Simulation summary

With r2SCAN with spin–orbit coupling, we obtain for Rb2TcIBr5 (space group I4mm) a MAE/V of -0.35 MJ/m³ and a magnetic anisotropy energy (MAE) of -0.65 meV per magnetic atom. With r2SCAN with spin–orbit coupling, we obtain for intermetallic YCo2Al (space group Pmma) a MAE/V of 0.67 MJ/m³, a magnetic anisotropy energy (MAE) of 0.14 meV per magnetic atom, an anisotropy field of 3.0 T, a magnetic hardness parameter √(K/(μ₀M_s²)) of 1.62 and an upper limit of the energy product of 64 kJ/m³.